Calculated properties

At the scalar-relativistic CCSD(T) level, an isolated system of one neutral scandium atom and one neutral lanthanum atom (lowest-energy state found, with respect to the isolated atoms) (remark: not checked against measurements) shows an interaction energy (0.4 Å apart) of 3610.4 eV, an interaction energy (0.45 Å apart) of 2633.0 eV, an interaction energy (0.5 Å apart) of 1930.5 eV, an interaction energy (0.6 Å apart) of 1060.8 eV, an interaction energy (0.7 Å apart) of 626.3 eV and an interaction energy (0.8 Å apart) of 397.1 eV.
According to scalar-relativistic LDA, an isolated system of one neutral selenium atom and one neutral yttrium atom (lowest-energy state found, with respect to the isolated atoms) (remark: not checked against measurements) has an interaction energy (0.7 Å apart) of 640.8 eV, an interaction energy (0.8 Å apart) of 392.1 eV, an interaction energy (0.9 Å apart) of 252.1 eV, an interaction energy (1 Å apart) of 165.7 eV, an interaction energy (1.1 Å apart) of 109.1 eV and an interaction energy (1.2 Å apart) of 71.93 eV.
According to scalar-relativistic CCSD(T), an isolated pair of neutral Ga and Sn atoms (lowest electronic state found, relative to the separate atoms) (remark: not checked against measurements) has an interaction energy (0.8 Å apart) of 452.5 eV, an interaction energy (0.9 Å apart) of 281.0 eV, an interaction energy (1 Å apart) of 172.8 eV, an interaction energy (1.1 Å apart) of 107.2 eV, an interaction energy (1.2 Å apart) of 67.47 eV and an interaction energy (1.3 Å apart) of 43.11 eV.
At the scalar-relativistic PBE0 level, an isolated pair of neutral Se and Pd atoms (lowest electronic state found, relative to the separate atoms) (remark: not checked against measurements) shows an interaction energy (0.8 Å apart) of 453.5 eV, an interaction energy (0.9 Å apart) of 283.3 eV, an interaction energy (1 Å apart) of 174.6 eV, an interaction energy (1.1 Å apart) of 106.9 eV, an interaction energy (1.2 Å apart) of 65.49 eV and an interaction energy (1.3 Å apart) of 39.84 eV.
At the scalar-relativistic r²SCAN level, an isolated system of one neutral palladium atom and one neutral lead atom (lowest-energy state found, with respect to the isolated atoms) (remark: not checked against measurements; lacks spin-orbit coupling, which matters here) shows an interaction energy (1.2 Å apart) of 133.7 eV, an interaction energy (1.3 Å apart) of 86.68 eV, an interaction energy (1.4 Å apart) of 55.75 eV, an interaction energy (1.5 Å apart) of 35.18 eV, an interaction energy (1.6 Å apart) of 21.65 eV and an interaction energy (1.8 Å apart) of 6.613 eV.
According to scalar-relativistic MP2, an isolated system of one neutral chromium atom and one neutral bismuth atom (lowest-energy state found, with respect to the isolated atoms) (remark: not checked against measurements; lacks spin-orbit coupling, which matters here) has an interaction energy (1.1 Å apart) of 132.7 eV, an interaction energy (1.3 Å apart) of 59.29 eV, an interaction energy (1.4 Å apart) of 39.66 eV, an interaction energy (1.5 Å apart) of 26.46 eV, an interaction energy (1.6 Å apart) of 17.51 eV and an interaction energy (1.8 Å apart) of 7.039 eV.
At the scalar-relativistic Hartree-Fock level, an isolated system of one neutral argon atom and one neutral gallium atom (lowest-energy state found, with respect to the isolated atoms) (remark: not checked against measurements) shows an interaction energy (0.5 Å apart) of 1089.7 eV, an interaction energy (0.6 Å apart) of 588.2 eV, an interaction energy (0.7 Å apart) of 338.0 eV, an interaction energy (0.8 Å apart) of 209.8 eV, an interaction energy (0.9 Å apart) of 138.0 eV and an interaction energy (1 Å apart) of 93.71 eV.
At the scalar-relativistic LDA level, an isolated system of one neutral hydrogen atom and one neutral barium atom (lowest-energy state found, with respect to the isolated atoms) (remark: not checked against measurements) shows an interaction energy (0.25 Å apart) of 743.3 eV, an interaction energy (0.3 Å apart) of 500.5 eV, an interaction energy (0.35 Å apart) of 350.8 eV, an interaction energy (0.4 Å apart) of 255.7 eV, an interaction energy (0.45 Å apart) of 192.3 eV and an interaction energy (0.5 Å apart) of 148.2 eV.
At the scalar-relativistic LDA level, an isolated system of one neutral iodine atom and one neutral iridium atom (lowest-energy state found, with respect to the isolated atoms) (remark: not checked against measurements) shows an interaction energy (0.4 Å apart) of 8684.0 eV, an interaction energy (0.45 Å apart) of 6035.3 eV, an interaction energy (0.5 Å apart) of 4344.9 eV, an interaction energy (0.6 Å apart) of 2417.2 eV, an interaction energy (0.7 Å apart) of 1391.3 eV and an interaction energy (0.8 Å apart) of 823.5 eV.
According to scalar-relativistic PBE0, an isolated system of one neutral oxygen atom and one neutral ruthenium atom (lowest-energy state found, with respect to the isolated atoms) (remark: not checked against measurements) has an interaction energy (0.15 Å apart) of 11499.1 eV, an interaction energy (0.2 Å apart) of 6730.4 eV, an interaction energy (0.25 Å apart) of 4203.9 eV, an interaction energy (0.3 Å apart) of 2738.3 eV, an interaction energy (0.35 Å apart) of 1859.2 eV and an interaction energy (0.4 Å apart) of 1312.3 eV.
At the scalar-relativistic r²SCAN level, an isolated system of one neutral indium atom and one neutral platinum atom (lowest-energy state found, with respect to the isolated atoms) (remark: not checked against measurements) shows an interaction energy (0.9 Å apart) of 479.0 eV and an interaction energy (1 Å apart) of 303.4 eV.
According to scalar-relativistic LDA, an isolated system of one neutral calcium atom and one neutral arsenic atom (lowest-energy state found, with respect to the isolated atoms) (remark: not checked against measurements) has an interaction energy (1.1 Å apart) of 71.69 eV, an interaction energy (1.2 Å apart) of 46.23 eV, an interaction energy (1.3 Å apart) of 29.89 eV, an interaction energy (1.4 Å apart) of 19.42 eV, an interaction energy (1.5 Å apart) of 12.64 eV and an interaction energy (1.6 Å apart) of 8.002 eV.